## CaCr2B6 in Immm, neutral Cr vacancy, 27-atom cell, from the pure elements
SevenNet-0 (machine-learned potential) results
defect formation enthalpy ΔHf: 2.96 eV

## trigonal ordered Ge0.6875Si0.3125 in No. 156, neutral point defect V_Ge (site 11 of 11), in the silicon-rich limit, using a cell of 48 atoms
DFT (PBEsol) results
defect formation enthalpy ΔHf: 2.14 eV